DFT results

| Formula | System | Method | Remark | Result |
|---|---|---|---|---|
| CHCHCCHCHO on Cu(111) | - | optB88-vdW//rev-vdW-DF2 | the same calculation in rev-vdW-DF2 missed its lab check | formation energy w.r.t. CH4(g) + H2O(g) + H2(g) 7.24 eV |
| O interstitial in low-density amorphous InGaZnO4 (4.75 g/cm³) | at a site where it rests at charge 0 as a peroxide ion, with O bonded to Ga at 1.89 Å, In at 2.15 Å, and O bonded to Zn at 2.05 Å, In at 2.22 Å, Fermi level at the conduction band minimum, against ½O2 | HSE06 | a learned potential made the glass; not checked against measurements, and a related check on crystals missed; a single hole may be bound too weakly; one site in one model; includes a lasting rearrangement of the glass; a lower form of another sort isn't counted | formation energy in charge state -1 0.30 eV |
| SiC* on Al-terminated Al3Ti(110) | - | optB88-vdW//rev-vdW-DF2 | the same calculation in rev-vdW-DF2 missed its lab check | formation energy w.r.t. CH4(g) + SiH4(g) + H2(g) 1.27 eV |
| NH2NH(ads) on O-precovered Mo(110) with an O areal density of 10.7 × 10^14 cm⁻² | 1.12 nm² cell | r²SCAN+rVV10//rev-vdW-DF2 | the same calculation in rev-vdW-DF2 missed its lab check on clean surfaces; the layer has a lower arrangement that the search missed | E_form using NH3 gas and H2 gas as references -0.34 eV; adsorption energy relative to that on the clean surface (positive = destabilized) 0.01 eV |
| NH2(ads) on N-precovered Ru(0001) with an N areal density of 5.9 × 10^14 cm⁻² | 1.02 nm² cell | rev-vdW-DF2 | this method missed its lab check on clean surfaces | E_form using NH3 gas and H2 gas as references -0.57 eV; adsorption energy relative to that on the clean surface (positive = destabilized) 0.18 eV |
| CH adsorbed on Si/Ti-terminated C54-TiSi2(131) (axes a < b < c) | - | RPBE//rev-vdW-DF2 | the same calculation in rev-vdW-DF2 missed its lab check | E_form using CH4 gas and H2 gas as references 1.21 eV |
| Ni(CO)2 adsorbed on Ni(111) | - | rev-vdW-DF2 | this method missed its lab check | E_form using solid Ni and CH4, H2O and H2 gases as references 2.58 eV |
| interstitial N2 in amorphous InGaZnO_x (In:Ga:Zn = 5:1:6) | mean over sites beside voids, Fermi level at the conduction band minimum, against N2 gas | DD-PBE0 | a learned potential made the glass; not checked against measurements; without dispersion | formation energy in charge state 0 1.46 eV |
| SiClCH3 adsorbed on Si-terminated ZrSi2(021) (axes c < a < b) | - | RPBE//rev-vdW-DF2 | the same calculation in rev-vdW-DF2 missed its lab check | formation energy with CH4(g), SiH4(g), HCl(g) and H2(g) as reference species -0.74 eV |
| Al(CH3CH(CH2)CH3)Cl bound to the Al termination of RuAl(100) | - | rev-vdW-DF2 | this method missed its lab check | E_form using solid Al and CH4, HCl and H2 gases as references 0.46 eV |
| interstitial H at the interfaces of SiO2 on both polar surfaces of GaN | 2.4 Å into the amorphous SiO2 from interface 2, the N face, (000-1), of GaN against SiO2, bonded to 1 O at charge +1, bonded to 1 Ga at charge -1, Fermi level at the VBM of GaN, against H2 molecules | HISS | one site in one model; not checked against measurements | defect formation energy in charge state +1 -3.05 eV |
| substitutional nitrogen impurity (N_O) in an amorphous oxide of In and Zn in the atomic ratio 1:2 | at an O site originally bonded to Zn at 1.92 Å, Zn at 1.99 Å, Zn at 2.06 Å, In at 2.28 Å, Fermi level at the conduction band minimum, against ½N2 and ½O2 | HSE06 | a learned potential made the glass; not checked against measurements, and a related check on crystals missed; one site in one model | formation energy in charge state +1 4.34 eV; formation energy in charge state -1 3.96 eV |